{"compound": "Ca2LaZn2Ga2", "space_group": "R-3m", "system": "(11-20) surface, 8.8 Å film", "method": "r2SCAN", "surface energy [J m⁻²]": 1.03}
{"compound": "zinc-blende GaN", "space_group": "F-43m", "system": "W substituting for Ga, 1 in 16", "method": "r²SCAN+rVV10", "remark": "doubtful: the moment doesn't fit the electron count, so bands are partly filled on this k-mesh", "calculated max. energy gap near EF [eV]": 2.113, "calculated highest occupied to lowest unoccupied eigenvalue gap [eV]": 0.000, "measured": "undoped GaN (zincblende, F-43m): band gap = 3.3 eV (0 K, direct)"}
{"compound": "InSiTe3", "space_group": "No. 162", "system": "two-dimensional structure, 2-layer", "method": "GAM", "effective mass of electrons [m₀]": 0.31}
{"compound": "Sr2MoAlO6", "space_group": "Fm-3m", "system": "Nb substituting for Mo, 1 in 4", "method": "r2SCAN", "a-axis lattice constant [Å]": 7.751, "average nearest-neighbor distance at the 6-coordinate dopant site [Å]": 1.982, "relative change in mean atomic volume [%]": 0.620}
{"compound": "Ca2Ir4ZnSi3", "space_group": "P-4m2", "system": "As substituting for Si (4-fold site), 1 in 9", "method": "r2SCAN", "substitutional energy [eV]": 0.40}
{"compound": "GeSe", "space_group": "No. 44", "method": "r2SCAN", "ΔEf [eV/atom]": -0.14, "measured": "GeSe (Pnma): formation enthalpy = -50.3 kJ/mol (298.15 K, fluorine combustion calorimetry)"}
{"compound": "TaMo", "space_group": "C2/m", "method": "PET-MAD-S 1.6 (machine-learned potential)", "average volume per atom [Å³/atom]": 16.8}
{"compound": "BeAs2", "space_group": "No. 15", "system": "P-for-As substitution (site 2 of 5), 1 in every 16 substituted", "method": "HSE12s", "calculated max. energy gap near EF [eV]": 1.056, "calculated highest occupied to lowest unoccupied eigenvalue gap [eV]": 1.056}
{"compound": "Ca2PtGe3", "space_group": "No. 191", "system": "Ba-for-Ca substitution (next to 8 Ge and 4 Pt), 1 in every 8 substituted", "method": "PET-OMAD-S (machine-learned potential)", "substitutional energy [eV]": 0.33}
{"compound": "Al8P2As3Sb3", "space_group": "Cm", "system": "Se substituting for Sb (site 1 of 3), 1 in 12", "method": "r2SCAN", "a-axis lattice constant [Å]": 26.80, "b lattice parameter [Å]": 4.103, "cell parameter along the c axis [Å]": 7.099, "average nearest-neighbor distance at the 4-coordinate dopant site [Å]": 2.560, "relative change in mean atomic volume [%]": -0.894}
{"compound": "TiZnGa", "space_group": "No. 187", "method": "PET-OMat-S (machine-learned potential)", "VRH shear modulus G [GPa]": 74.65, "modulus of elasticity (Hill average) [GPa]": 182.2, "second-order elastic constant C11 [GPa]": 214.6, "second-order elastic constant C12 [GPa]": 72.55, "second-order elastic constant C13 [GPa]": 62.82, "second-order elastic constant C33 [GPa]": 161.8}
{"compound": "Ga7P3AsSb3", "space_group": "No. 8", "system": "neutral vacant Ga site (site 7 of 7), periodic cell with 42 atoms", "method": "r2SCAN", "mean radial displacement of the defect's first coordination shell (positive outward) [Å]": -0.507, "largest displacement of a host atom [Å]": 2.125}
{"compound": "Ti3Co", "space_group": "No. 44", "method": "PBEsol", "bulk modulus B [GPa]": 131}
{"compound": "MgPtCu4", "space_group": "F-43m", "system": "neutral Pt vacancy, 24-atom cell", "method": "r2SCAN", "density of electronic states g(E) within roughly 0.4 eV on either side of the Fermi level [states/eV per atom]": 0.345}
{"compound": "Nb3W4Mo", "space_group": "No. 99", "method": "MACE-MPA-0 (machine-learned potential)", "bulk modulus B [GPa]": 275}
{"compound": "Fe3Pd5", "space_group": "No. 123", "system": "(110) face, 9.6 Å thin film", "method": "HSEsol", "net spin moment [μB/atom]": 1.45}
{"compound": "Fe5Ge3", "space_group": "No. 229", "method": "PBEsol", "net spin moment [μB/atom]": 0.49, "measured": "Fe5Ge3 (B8_2, P63/mmc): saturation moment per atom = 1 μB (0 K)"}
{"compound": "MgZrAl", "space_group": "No. 189", "system": "(10-10) face, 6.8 Å thin film", "method": "r2SCAN", "surface energy [J m⁻²]": 1.61}
{"compound": "ordered Mg0.5Zn0.125Cd0.375S", "space_group": "No. 1", "method": "SG4", "remark": "doubtful: it includes the strain energy of another functional's geometry", "E_mix (ref. MgCdS2 and MgZnS2, both Cm) [meV per atom]": 1.689}
{"compound": "ordered Hf0.5Zr3.5V3Fe3W2", "space_group": "No. 160", "method": "MACE-MPA-0 (machine-learned potential)", "VRH shear modulus G [GPa]": 51.28, "modulus of elasticity (Hill average) [GPa]": 138.3, "ω_max(Γ) of the simulation cell [cm^-1]": 266.2, "E_mix (ref. Zr4V3Fe3W2 and Hf4V3Fe3W2, both R-3m) [meV per atom]": -2.909, "VRH Poisson's ratio": 0.349, "isotropic aggregate VP [km/s]": 4.879}
{"compound": "Ni3C", "space_group": "R-3c", "method": "PBEsol", "density of electronic states g(E) within roughly 0.4 eV on either side of the Fermi level [states/eV per atom]": 0.617}
{"compound": "1T-TiSe2", "system": "Y-for-Ti substitution, 1 in every 9 substituted", "method": "rVV10", "substitutional energy [eV]": -0.61}
{"compound": "LaAg2Sn", "space_group": "No. 194", "system": "Pb-for-Sn substitution, 1 in every 8 substituted", "method": "r²SCAN+SOC", "remark": "doubtful: it includes the strain energy of another functional's geometry", "substitutional energy [eV]": 0.28}
{"compound": "Fe2GeO5", "space_group": "No. 63", "system": "(001) face, 14.2 Å thin film", "method": "SevenNet-l3i5 (machine-learned potential)", "surface energy [J m⁻²]": 1.00}